CsNi$_2$GeO$_3$(AsO$_4$) (R$\bar{3}$)
functional: r2SCAN+U+rVV10
maximum local moment m$_{max}$: 1.72 μB
μ$_{0M}$: 0.00 T
energy by which FM order is favored over the best competing order: -2.4 meV per magnetic atom

Fe$_{14}$Ni$_5$Ge$_{10}$ (Amm2)
functional: DFT (r2SCAN)
remark: the magnetic order is undecided
maximum local moment m$_{max}$: 2.83 μB
μ$_{0M}$: 0.50 T
absolute spin polarisation at the Fermi level: 13 %
energy by which FM order is favored over the best competing order: -1 meV per magnetic atom

LiCr$_4$N$_5$ (I4/m)
functional: DFT (r2SCAN)
maximum local moment m$_{max}$: 2.04 μB
μ$_{0M}$: 0.00 T
absolute spin polarisation at the Fermi level: 0.00 %
energy by which FM order is favored over the best competing order: -71 meV per magnetic atom

Ru$_3$Nb$_4$O$_{14}$ (P4$_2$/mnm)
functional: SCAN
remark: the magnetic order is undecided
maximum local moment m$_{max}$: 0.62 μB
μ$_{0M}$: 0.10 T
absolute spin polarisation at the Fermi level: 100 %

Ag$_4$Ir$_4$O$_{13}$ (F$\bar{4}$3m)
functional: DFT (r2SCAN)
remark: the magnetic order is undecided
maximum local moment m$_{max}$: 0.21 μB
μ$_{0M}$: 0.01 T
absolute spin polarisation at the Fermi level: 23 %
energy by which FM order is favored over the best competing order: -1 meV per magnetic atom

KSbO3-type La$_3$Ir$_3$O$_{11}$
functional: DFT (r2SCAN)
remark: the magnetic order is undecided
maximum local moment m$_{max}$: 0.48 μB
μ$_{0M}$: 0.00 T
absolute spin polarisation at the Fermi level: 0.00 %
energy by which FM order is favored over the best competing order: -29 meV per magnetic atom

CuSe2O7 (C2/c)
functional: r2SCAN+U+rVV10
maximum local moment m$_{max}$: 0.76 μB
μ$_{0M}$: 0.00 T
energy by which FM order is favored over the best competing order: -2 meV per magnetic atom

Co$_2$Mn$_4$O$_{11}$ (P$\bar{1}$)
functional: DFT (r2SCAN)
maximum local moment m$_{max}$: 2.41 μB
μ$_{0M}$: 0.00 T
energy by which FM order is favored over the best competing order: -46 meV per magnetic atom